gaseous IrCp(NH3)⁻, doublet, rearranged, anion of: ammine(cyclopentadienyl)iridium by ωB97M-V//ωB97X-D3(BJ) -> relative electronic energy of the quartet state (doublet = 0) 0.35 eV
gas-phase electron-impact dissociative ionization GeF2(OH)2 + e⁻ → OH⁺ + GeF2(OH) + 2e⁻ by r2SCAN-D4//ωB97X-D3(BJ) (remark: not checked against measurements) -> 0 K thermochemical threshold energy 17.22 eV
one H2O molecule on free-standing monolayer h-BN with a triangular nine-atom hole (six B and three N) whose 9 rim atoms each carry one H, in its physisorption well on the way in by r2SCAN+rVV10 -> COM distance from the sheet midplane 0.95 Å, lateral offset d_∥ of the centre of mass relative to the defect centre 0.76 Å, angle between the line from the molecule's O to the mean of its H and the normal that points away from the sheet 62 degrees, molecular Bader charge -0.02 e, shortest H(molecule)–N(sheet) distance 2.11 Å, shortest distance from the molecule's H to the sheet's H 2.03 Å
bare Cu(110) following hydrogen adsorption, 5.6 × 10¹⁴ cm⁻² H added, A = 0.72 nm² per surface cell by r2SCAN+rVV10 (remark: from a provisional projection) -> mean ICOHP per H–Cu bond, added H with 3 Cu neighbours -1.32 eV, mean H-Cu bond order (ICOBI) for added H bonded to 3 Cu 0.17